[PBEsol] Sc2S2Se (Immm, No. 71): calculated band gap Eg = 1.0 eV
[LDA] Cd4SeTe3 (Amm2, No. 38): heat of formation = -0.3 eV atom⁻¹
[PBEsol+D3] In2PSb, thin film exposing the (110) face, ≈9-Å-thick layer: ionization potential = 4.8 eV
[r2SCAN+D3(BJ)+SOC] (11-20)-oriented SrMg2Zn2In2 surface (R-3m, No. 166), film thickness 6.9 Å: E_vac − EF = 3.8 eV